Task: estimate the r2SCAN+rVV10 result for CsMgP (P4/nmm).
Answer: average Bader charge of Cs 0.68 e, average Bader charge of Mg 1.60 e and average Bader charge of P -2.28 e